Simulation summary

* Sn2SiGeO8 (Immm): DFT-PBEsol hole mass (harmonic mean over directions) 1.342 m_e, shear modulus (Hill average) 115.0 GPa, Young's modulus (Hill average) 294.8 GPa, highest zone-centre vibration of the computed cell 800.4 cm⁻¹, energy of mixing from SnSiO4 and SnGeO4 in the Cmmm structure 2.640 meV/atom, Poisson's ratio (Hill average) 0.281